Computed values

At the PBEsol+DMFT level, cubic Hf-Fe compound HfFe5 in F-43m, #216 (ε_biax = -1% in the (001) plane) shows a calculated band gap of 0.00 eV.